Crystal  Symmetry  Method  Result
Y₄GaI₅  C2/m  r²SCAN+rVV10  plasma energy ħω_p 2.15 eV; r.m.s. Fermi speed 3.59 ×10⁵ m/s; product of resistivity and mean free path 41.0 ×10⁻¹⁶ Ω m²; lowest plasma frequency ωp 1.07 eV; largest intraband plasma frequency 3.24 eV; figure of merit ρλ along the optimal transport axis 19.2 ×10⁻¹⁶ Ω m²
Y2AgIn3  P3m1  r2SCAN meta-GGA  plasma energy ħω_p 2.20 eV; r.m.s. Fermi speed 5.20 ×10⁵ m/s; product of resistivity and mean free path 54.5 ×10⁻¹⁶ Ω m²; lowest plasma frequency ωp 1.49 eV; largest intraband plasma frequency 2.49 eV; figure of merit ρλ along the optimal transport axis 43.8 ×10⁻¹⁶ Ω m²
ScNiRhIr  Pmmm  r2SCAN meta-GGA  plasma energy ħω_p 5.64 eV; r.m.s. Fermi speed 4.37 ×10⁵ m/s; product of resistivity and mean free path 7.16 ×10⁻¹⁶ Ω m²; lowest plasma frequency ωp 5.22 eV; largest intraband plasma frequency 6.05 eV; figure of merit ρλ along the optimal transport axis 6.20 ×10⁻¹⁶ Ω m²
CaGaSi  P63/mmc  r2SCAN meta-GGA  plasma energy ħω_p 3.77 eV; r.m.s. Fermi speed 6.04 ×10⁵ m/s; product of resistivity and mean free path 21.6 ×10⁻¹⁶ Ω m²; lowest plasma frequency ωp 2.49 eV; largest intraband plasma frequency 4.26 eV; figure of merit ρλ along the optimal transport axis 17.0 ×10⁻¹⁶ Ω m²
MnRu₅  P-62m  r2SCAN meta-GGA  plasma energy ħω_p 4.24 eV; r.m.s. Fermi speed 3.63 ×10⁵ m/s; product of resistivity and mean free path 11.1 ×10⁻¹⁶ Ω m²; lowest plasma frequency ωp 3.52 eV; largest intraband plasma frequency 4.56 eV; figure of merit ρλ along the optimal transport axis 9.80 ×10⁻¹⁶ Ω m²
CaPdIn₅  P4/mmm  r2SCAN meta-GGA  plasma energy ħω_p 5.76 eV; r.m.s. Fermi speed 9.34 ×10⁵ m/s; product of resistivity and mean free path 14.9 ×10⁻¹⁶ Ω m²; lowest plasma frequency ωp 5.04 eV; largest intraband plasma frequency 6.08 eV; figure of merit ρλ along the optimal transport axis 13.6 ×10⁻¹⁶ Ω m²
Mg₃TiCo₂  Fd-3m  r2SCAN meta-GGA  plasma energy ħω_p 2.04 eV; r.m.s. Fermi speed 2.23 ×10⁵ m/s; product of resistivity and mean free path 28.6 ×10⁻¹⁶ Ω m²
CaZn2GaAl  I-4m2  r2SCAN meta-GGA  plasma energy ħω_p 6.31 eV; r.m.s. Fermi speed 9.29 ×10⁵ m/s; product of resistivity and mean free path 11.8 ×10⁻¹⁶ Ω m²; lowest plasma frequency ωp 5.72 eV; largest intraband plasma frequency 6.59 eV; figure of merit ρλ along the optimal transport axis 11.2 ×10⁻¹⁶ Ω m²
Ca₂MgGa₃Al₄  P-4m2  r2SCAN meta-GGA  plasma energy ħω_p 3.77 eV; r.m.s. Fermi speed 7.10 ×10⁵ m/s; product of resistivity and mean free path 26.5 ×10⁻¹⁶ Ω m²; lowest plasma frequency ωp 1.91 eV; largest intraband plasma frequency 4.41 eV; figure of merit ρλ along the optimal transport axis 19.8 ×10⁻¹⁶ Ω m²
Cu₄Zn₃Ga  P4/mmm  r2SCAN meta-GGA  plasma energy ħω_p 8.85 eV; r.m.s. Fermi speed 13.4 ×10⁵ m/s; product of resistivity and mean free path 8.53 ×10⁻¹⁶ Ω m²; lowest plasma frequency ωp 8.55 eV; largest intraband plasma frequency 9.00 eV; figure of merit ρλ along the optimal transport axis 8.20 ×10⁻¹⁶ Ω m²
Ca₂Au₂In₃Ga  Cm  r2SCAN meta-GGA  plasma energy ħω_p 4.39 eV; r.m.s. Fermi speed 7.80 ×10⁵ m/s; product of resistivity and mean free path 21.4 ×10⁻¹⁶ Ω m²; lowest plasma frequency ωp 3.71 eV; largest intraband plasma frequency 5.13 eV; figure of merit ρλ along the optimal transport axis 16.1 ×10⁻¹⁶ Ω m²
Pt6Cu5Si  Cmmm  r2SCAN meta-GGA  plasma energy ħω_p 5.80 eV; r.m.s. Fermi speed 6.94 ×10⁵ m/s; product of resistivity and mean free path 10.7 ×10⁻¹⁶ Ω m²; lowest plasma frequency ωp 5.19 eV; largest intraband plasma frequency 6.48 eV; figure of merit ρλ along the optimal transport axis 9.04 ×10⁻¹⁶ Ω m²
Gd2Co2Br  P-6m2  r2SCAN meta-GGA  plasma energy ħω_p 2.45 eV; r.m.s. Fermi speed 2.05 ×10⁵ m/s; product of resistivity and mean free path 21.3 ×10⁻¹⁶ Ω m²; lowest plasma frequency ωp 1.28 eV; largest intraband plasma frequency 2.86 eV; figure of merit ρλ along the optimal transport axis 16.6 ×10⁻¹⁶ Ω m²
BaCu2Sb2  P4/nmm  r2SCAN meta-GGA  plasma energy ħω_p 4.51 eV; r.m.s. Fermi speed 7.79 ×10⁵ m/s; product of resistivity and mean free path 19.9 ×10⁻¹⁶ Ω m²; lowest plasma frequency ωp 2.29 eV; largest intraband plasma frequency 5.29 eV; figure of merit ρλ along the optimal transport axis 14.9 ×10⁻¹⁶ Ω m²
CaNi₂Ga₂  I4/mmm  r2SCAN meta-GGA  plasma energy ħω_p 4.80 eV; r.m.s. Fermi speed 5.62 ×10⁵ m/s; product of resistivity and mean free path 12.9 ×10⁻¹⁶ Ω m²; lowest plasma frequency ωp 4.76 eV; largest intraband plasma frequency 4.88 eV; figure of merit ρλ along the optimal transport axis 11.8 ×10⁻¹⁶ Ω m²
LaY3Au4  R-3m  r2SCAN meta-GGA  plasma energy ħω_p 4.04 eV; r.m.s. Fermi speed 5.33 ×10⁵ m/s; product of resistivity and mean free path 16.9 ×10⁻¹⁶ Ω m²; lowest plasma frequency ωp 4.00 eV; largest intraband plasma frequency 4.13 eV; figure of merit ρλ along the optimal transport axis 16.3 ×10⁻¹⁶ Ω m²
BaPd₄Au₈  I4/mmm  r2SCAN meta-GGA  plasma energy ħω_p 4.36 eV; r.m.s. Fermi speed 6.47 ×10⁵ m/s; product of resistivity and mean free path 17.9 ×10⁻¹⁶ Ω m²; lowest plasma frequency ωp 3.94 eV; largest intraband plasma frequency 4.56 eV; figure of merit ρλ along the optimal transport axis 17.0 ×10⁻¹⁶ Ω m²
Sc₂CoCu  P4/mmm  r2SCAN meta-GGA  plasma energy ħω_p 4.07 eV; r.m.s. Fermi speed 4.47 ×10⁵ m/s; product of resistivity and mean free path 14.1 ×10⁻¹⁶ Ω m²; lowest plasma frequency ωp 2.67 eV; largest intraband plasma frequency 4.62 eV; figure of merit ρλ along the optimal transport axis 11.5 ×10⁻¹⁶ Ω m²
LaRhGa₄Ge₂  P4/mmm  r2SCAN meta-GGA  plasma energy ħω_p 3.71 eV; r.m.s. Fermi speed 5.71 ×10⁵ m/s; product of resistivity and mean free path 22.2 ×10⁻¹⁶ Ω m²; lowest plasma frequency ωp 3.54 eV; largest intraband plasma frequency 3.78 eV; figure of merit ρλ along the optimal transport axis 22.2 ×10⁻¹⁶ Ω m²
W₁₂SiB₆  Im-3  r2SCAN meta-GGA  plasma energy ħω_p 2.60 eV; r.m.s. Fermi speed 2.57 ×10⁵ m/s; product of resistivity and mean free path 20.7 ×10⁻¹⁶ Ω m²
Sc₂RhAl₈  P4/mmm  r2SCAN meta-GGA  plasma energy ħω_p 4.61 eV; r.m.s. Fermi speed 7.04 ×10⁵ m/s; product of resistivity and mean free path 17.2 ×10⁻¹⁶ Ω m²; lowest plasma frequency ωp 3.47 eV; largest intraband plasma frequency 5.08 eV; figure of merit ρλ along the optimal transport axis 14.7 ×10⁻¹⁶ Ω m²
V₆MnFe  Pm-3  r2SCAN meta-GGA  plasma energy ħω_p 3.47 eV; r.m.s. Fermi speed 2.80 ×10⁵ m/s; product of resistivity and mean free path 12.5 ×10⁻¹⁶ Ω m²; spin polarization of the current 30 %
ErCo₂Si₂  I4/mmm  r2SCAN meta-GGA  plasma energy ħω_p 4.07 eV; r.m.s. Fermi speed 4.70 ×10⁵ m/s; product of resistivity and mean free path 15.0 ×10⁻¹⁶ Ω m²; lowest plasma frequency ωp 3.48 eV; largest intraband plasma frequency 5.04 eV; figure of merit ρλ along the optimal transport axis 10.9 ×10⁻¹⁶ Ω m²
Zr2CrZn16  R3m  r2SCAN meta-GGA  plasma energy ħω_p 3.34 eV; r.m.s. Fermi speed 5.20 ×10⁵ m/s; product of resistivity and mean free path 24.4 ×10⁻¹⁶ Ω m²; lowest plasma frequency ωp 3.27 eV; largest intraband plasma frequency 3.47 eV; figure of merit ρλ along the optimal transport axis 24.2 ×10⁻¹⁶ Ω m²